Simulation summary

DFT-PBEsol run on Li2MgGa [Fm-3m] finished: incompressibility = 35 GPa
vdW-DF-cx run on Ga3AlPSb3 [Cm] (remark: doubtful: the gap is so narrow that the bands may be crossed or inverted) finished: computed energy band gap = 0.12 eV
DFT-HSE06 run on InAl3P3As [P3m1] finished: computed lowest direct band-gap energy E_dir = 2.362 eV
DFT-PBEsol run on TiCoCuAl [Pmmm] finished: incompressibility = 167 GPa